* Ga2 Ge1 Te1 (space group #26): r²SCAN+rVV10 density 5.40 g/cm³, energy above competing phases 16 meV/atom, cohesive energy 3.37 eV/atom
* TlPbO3 (space group R-3): r2SCAN shear modulus 33 GPa, Young's modulus 89 GPa
* Ca5 Mg1 Sr4 Te10 (space group #166), gap: G0W0, wavelength: 248, period: 100, width: 30, height: 150: Meep, on r²SCAN with the gap of G0W0@r²SCAN wire-grid extinction ratio at 248 nm 33.2 dB, wire-grid transmittance at 248 nm 36 %
* Hf3 O8 Ti1 (space group #215): PBEsol volume 10.6 Å³ per atom
* C3 Si20 (space group #223): r2SCAN computed band gap 0.00 eV
* As1 O5 V1 (space group #85): r²SCAN+U computed least direct gap 2.62 eV
* S1 Zr9 (space group #70), (111) surface: r2SCAN surface energy 1.58 J/m²
* Al1 In1 Na2 Sn4 (space group #4), (001) surface: r²SCAN+rVV10 surface energy 0.75 J/m²
* Zr3Zn2AlN (space group Fd-3m): r2SCAN density 6.59 g/cm³, energy above competing phases -2 meV/atom, cohesive energy 4.96 eV/atom, states at Fermi level 0.55 per eV per atom
* Ge2 Nb9 Sb1 (space group #165): r2SCAN shear modulus 72 GPa, Young's modulus 191 GPa
* BeIn2S4 (space group Fd-3m): HSE06 computed band gap 2.25 eV
* Al1 Ga1 Pt1 (space group #216): r2SCAN computed band gap 0.00 eV
* Mg2Al3Si5 (space group Pm), (101) surface: r2SCAN surface energy 0.75 J/m²
* As6 Ba11 In1 Sb3 (space group #45): r2SCAN formation energy -1.26 eV per atom
* H4 Ni1 Sr2 (space group #62): r2SCAN net magnetic moment 0.00 μB per atom
* rock salt SnSe: r²SCAN+rVV10 density 6.13 g/cm³, cohesive energy 3.52 eV/atom, states at Fermi level 0.01 per eV per atom [experimental value: SnSe (Pnma): density 6.18 g/cm³ (theoretical (fully dense) density), cohesive energy 619 kJ/mol (heats of formation)]